Simulation summary

an isolated pair of neutral Sn and Sb atoms, lowest electronic state found, classical scattering by the repulsive part of the potential, by centre-of-mass energy by scalar-relativistic PBE0 (remark: not checked against measurements) → momentum-transfer cross section (at 100 eV) 5.54 Å², momentum-transfer cross section (at 300 eV) 3.63 Å², momentum-transfer cross section (at 1000 eV) 2.07 Å², momentum-transfer cross section (at 3000 eV) 1.12 Å²
α-cristobalite SiO₂(101) with 4.9 Q³ silanols/nm², surface O atom (bonded to H and Si, and to Si of the adsorbate; donating an H bond to O; 0.3 Å below the adsorbate-free surface's top heavy atom) beside intact adsorbed SiH2, coverage 0.61 × 10¹⁴ cm⁻² by PBEsol ΔSCF on r2SCAN+rVV10 geometries (remark: its lab check passed, but had no case like this; at best metastable, as a reacted form is lower) → core-level O 1s binding energy (from the vacuum level of the adsorbate-free surface, calibrated to one measured line) 539.74 eV, core-level O 1s binding-energy shift (relative to the substrate's own line) 1.79 eV